DFT results

At the r²SCAN level, trigonal As4CaZn5 [P-3m1, No. 164] shows a mean atomic volume of 19.6 A^3/atom.